Computed values

crystal & symmetry & functional & result \\
\hline
Cs$_2$NaLuAs$_2$ & Ibam & r2SCAN+rVV10 & average Bader volume per Cs atom 40.7 Å3; average Bader volume per Na atom 10.4 Å3; average Bader volume per Lu atom 17.6 Å3; average Bader volume per As atom 47.4 Å3 \\
CaNiAl & Pnma & r2SCAN & average Bader volume per Ca atom 13.7 Å3; average Bader volume per Ni atom 26.6 Å3; average Bader volume per Al atom 15.4 Å3 \\